First-principles data

formula  symmetry  case  functional  remark  result
PtAuCu6  Fm-3m, no. 225  -  LDA  -  mean density of states in a window of roughly ±0.4 eV centred on E_F 0.253 states/eV per atom
Zr2Ir  I4/mcm, no. 140  -  r2SCAN+rVV10  -  mean density of states in a window of roughly ±0.4 eV centred on E_F 0.979 states/eV per atom
La3Cd2Hg  P-3m1  -  TPSS  -  mean density of states in a window of roughly ±0.4 eV centred on E_F 1.104 states/eV per atom
Ga4SbN3  P-43m, no. 215  -  rSCAN  doubtful  mean density of states in a window of roughly ±0.4 eV centred on E_F 0.209 states/eV per atom
CaCrSe4  I41/amd  -  r²SCAN  -  mean density of states in a window of roughly ±0.4 eV centred on E_F 0.307 states/eV per atom
AlB2  P6/mmm  -  LDA  -  mean density of states in a window of roughly ±0.4 eV centred on E_F 0.121 states/eV per atom
D03 TaW3  -  -  LDA  -  mean density of states in a window of roughly ±0.4 eV centred on E_F 0.396 states/eV per atom; enthalpy of mixing ΔH_mix with respect to pure Im-3m tungsten and Im-3m tantalum -99.24 meV per atom
fcc iridium  -  -  GGA-PBE  -  mean density of states in a window of roughly ±0.4 eV centred on E_F 0.999 states/eV per atom
Hf2VB6  R-3m, no. 166  -  GGA-PBEsol  -  mean density of states in a window of roughly ±0.4 eV centred on E_F 0.253 states/eV per atom; G_VRH 237.6 GPa; polycrystalline Young's modulus (Hill) 550.6 GPa; frequency of the highest optical mode at Γ in the computed cell 872.6 1/cm; ΔE_mix vs. P6/mmm HfB2 and P6/mmm VB2 69.63 meV per atom; Hill-averaged Poisson ratio 0.159
BaHg  R-3m  -  LDA  -  mean density of states in a window of roughly ±0.4 eV centred on E_F 0.721 states/eV per atom
Ag  Fm-3m  -  GGA-PBE  -  mean density of states in a window of roughly ±0.4 eV centred on E_F 0.301 states/eV per atom
AuAlGa  R-3m, no. 166  (2,2) superlattice  r²SCAN  -  mean density of states in a window of roughly ±0.4 eV centred on E_F 0.272 states/eV per atom; G_VRH 33.06 GPa; polycrystalline Young's modulus (Hill) 90.02 GPa; Drude plasma energy ħω_p averaged over directions 7.983 eV; intraband plasma energy for polarisation parallel to the basal plane 7.974 eV; c-axis unscreened plasma energy 8.001 eV
Al2Ir  P4/mmm, no. 123  -  LDA  -  mean density of states in a window of roughly ±0.4 eV centred on E_F 0.318 states/eV per atom
HfTiC2  P4/mmm, no. 123  -  GGA-PBEsol  -  mean density of states in a window of roughly ±0.4 eV centred on E_F 0.161 states/eV per atom; G_VRH 188.1 GPa; polycrystalline Young's modulus (Hill) 452.9 GPa; frequency of the highest optical mode at Γ in the computed cell 656.1 1/cm; ΔE_mix vs. Fm-3m TiC and Fm-3m HfC 66.96 meV per atom; Hill-averaged Poisson ratio 0.204
ScAlRh2  P4/mmm, no. 123  -  LDA  -  mean density of states in a window of roughly ±0.4 eV centred on E_F 0.214 states/eV per atom
In (indium)  Cmce, no. 64  -  SCAN  -  mean density of states in a window of roughly ±0.4 eV centred on E_F 0.257 states/eV per atom